DFT results

## Y$_{3}$Sc$_{2}$InN$_{6}$ (C2/m, monoclinic)
DFT (r2SCAN) results
volume: 13.3 Å³ per atom

## Au$_{2}$S (Pn-3m, cubic), under uniaxial strain of +1.6% in the [111] direction
WC results
remark: doubtful: the result may owe much to the strain of another method's geometry
theoretical smallest direct gap: 1.779 eV